Calculated properties

[r²SCAN] ordered Sn₀.₅Si₀.₅C₂N₄ (space group P4̄3m) (remark: doubtful: the cell and its end members may not have kept one structure): formation energy referenced to the Pn3̄m phases of SiC₂N₄ and SnC₂N₄ = -0.587 meV atom⁻¹